Calculated properties

Calculations on Zn4GaAl5S12 (P1) with DFT-r2SCAN yield a depth of the self-trapped hole's level of 2.17 eV and a hole self-trapping energy of 1.00 eV.
With r2SCAN, against HSE06's band edges, we obtain for an O-on-N antisite defect (O_N) in Sr2LaMoO5N (Cmc21) a defect's donor level, below the conduction-band bottom of 1.51 eV, a defect's acceptor level, above the valence-band top of 3.70 eV and a defect's deepest level, from the nearer band edge of 1.51 eV.